| Compound | System | Functional | Remark | V-N bond distance [Å] | V-O bond distance [Å] | Distance from adsorbate V to the bonded surface O atom [Å] | Height relative to the topmost heavy atom of the surface before adsorption [Å] |
|---|---|---|---|---|---|---|---|
| α-cristobalite SiO2(101) surface with 4.9 single silanol groups per nm² | V atom (in C4H13N2OV; bonded to 2 N and O, and to O of the surface) of the adsorbed product of the step O-V(NMe2)3* + H2O → O-V(NMe2)2(OH)* + HNMe2 (earlier: V(NMe2)4 binds at O-H and loses NMe2 as HNMe2), coverage 0.61 per nm² | r2SCAN+rVV10 | the product may have lower forms | 1.82 | 1.89 | 1.81 | 1.3 |